DFT (PBEsol) predicts that GaAlPSb (P3m1) (+3.38% shear strain between [0001] and [11-20]) has a computed band gap of 0.00 eV.
PET-OMAD-S (machine-learned potential) predicts that trigonal Sc₂CuGa₃ (P3m1, #156) has a formation energy per atom of -0.61 eV per atom.
DFT (PBEsol) gives orthorhombic caesium lead bromide ((010) in-plane biaxial strain of -1.5%) an electron effective mass m* of 0.60 m0.
rVV10 gives GaNCl (C2/m) an average distance from the Cl site to its first coordination shell of 2.703 Å.
DFT (PBEsol) predicts that cubic BaPdZn₃ (Pm3̄m, #221) has a ν (Hill average) of 0.329, a longitudinal sound speed in the polycrystalline material of 3.838 km/s, a v_t (polycrystal) of 1.938 km/s and an elastic Debye temperature θ_D of 227.8 K.
HSE06 hybrid DFT gives MnB2SiO6 (R-3) a total magnetic moment per atom of 0.50 μ_B/atom.
r2SCAN meta-GGA gives Mn5Ir4 (I4/mmm) (at 6 GPa) (remark: not the ground state; doubtful: the run may have ended in a false, metastable or unconverged electronic or spin state) an average DOS within approximately ±0.2 eV of the Fermi level of 0.944 states/eV per atom, a spin polarization near the Fermi level of -18.27 % and a largest single-site spin moment (m_max) of 2.889 Bohr magnetons.
HSE06 hybrid DFT predicts that In2HfSiO7 (Cm) (+1.6% uniaxial strain along [001], other dimensions held) has an average nearest-neighbor distance ⟨d_NN⟩ of 1.832 Å, a shortest bond length from In to its first coordination sphere of 2.049 Å and a maximum distance from In to its first-shell neighbors of 2.529 Å.
Tersoff (force field) gives tetragonal BeO (beryllium monoxide) (P4₂/mnm, #136) ((100) in-plane biaxial strain of +2%) an elastic strain energy of 9.162 meV/atom and an average in-plane stress (σ_xx + σ_yy)/2 (tensile > 0) of 8.919 GPa.
MS2 predicts that cubic Cu₃AsS₄ (P4̄3m, #215) has an average DOS within approximately ±0.2 eV of the Fermi level of 0.263 states/eV per atom.
r2SCAN meta-GGA gives monoclinic SrCaO₄ (C2, #5) an electron effective mass m* of 1.18 m0.
r2SCAN meta-GGA gives hexagonal ScAuIn (P6̄2m, #189) a lattice constant a of 7.640 Å, a unit-cell parameter c of 3.632 Å, a ρ of 9.678 g/cc and an average nearest-neighbor distance ⟨d_NN⟩ of 2.845 Å.
r2SCAN meta-GGA predicts that monoclinic La₄SiGe₃ (Cm, #8) has a formation energy per atom of -0.89 eV per atom.
optB88-vdW gives tetragonal TiZrCN (P4/mmm, #123) a cell volume per atom of 11.4 Å3/atom.
r2SCAN-L gives Ta2NbRe4 (C2/m) a formation energy per atom of -0.20 eV per atom.
HSE06 hybrid DFT gives cubic Ag₂HfSeO₆ (Fm3̄m, #225) (using the Ag₂HfTeO₆ cell parameters) a computed band gap of 2.41 eV.
DFT (PBEsol) predicts that orthorhombic InAu₂Al₂P₅ (C222₁, #20) has a cell volume per atom of 21.4 Å3/atom.
AFQMC gives tetragonal CBrN (I4mm, #107) an E_coh of 4.086 eV per atom.
PET-OMat-S (machine-learned potential) gives Bi5As4Se (Immm) a formation energy per atom of -0.02 eV per atom.
DFT (PBEsol) predicts that monoclinic V₂Nb₇ (C2/m, #12) (pressurized to 2 GPa) has an average DOS within approximately ±0.2 eV of the Fermi level of 1.532 states/eV per atom, a Voigt–Reuss–Hill shear modulus of 30.54 GPa, an E_VRH of 86.94 GPa, a ν (Hill average) of 0.423, a longitudinal sound speed in the polycrystalline material of 5.212 km/s and a v_t (polycrystal) of 1.898 km/s.
SCAN+rVV10 gives tetragonal Ti₄AuIn₃ (P4/mmm, #123) (remark: doubtful: it includes the strain energy of another functional's geometry) a formation energy per atom of -0.40 eV per atom.
DFT (PBEsol) predicts that trigonal Cd₃PrBi₂ (P3̄m1, #164) has a cell volume per atom of 26.1 Å3/atom.
WC gives quaternary Heusler CrFeCoGe a cell volume per atom of 11.4 Å3/atom.
r2SCAN+rVV10 predicts that orthorhombic CI₃F (Pnma, #62) (pressurized to 6 GPa) (remark: doubtful) has a harmonic average of the effective mass of holes over crystal directions of 0.731 m0.